Computed values

BaHCl, slab cut parallel to the (100) plane, approx. thickness 9 Å, Pb instead of the outermost Ba / PBE+D3(BJ) / ionization energy: 5.01 eV
Ga₈Se₅S₃, neutral S monovacancy (site 1 of 3) in a sheet, 32-atom supercell / HSE06@PBE / ionization energy: 5.90 eV
rhombohedral LaOF (R-3m), (0001) surface, 20.1 Å film / PBEsol / ionization energy: 5.64 eV
trigonal MoSSe (P-3m1, trigonal), 2D sheet, 1 monolayer / PBE0@PBE (remark: doubtful) / ionization energy: 6.60 eV
chalcopyrite ZnSiAs₂, (110)-oriented surface, 5.9 Å thick film / PBEsol / ionization energy: 5.22 eV
zinc blende SiGe, (110)-oriented surface, slab thickness 6.0 Å, H-passivated / r²SCAN / ionization energy: 4.91 eV
tetragonal Li₃AgCl₃Br (I4mm, tetragonal), (100)-oriented surface, 7.8 Å thick film / HSE03 / ionization energy: 6.81 eV
tetragonal AgO₄I (I-42m, tetragonal), (100)-oriented surface, 10.4 Å thick film / r²SCAN / ionization energy: 6.93 eV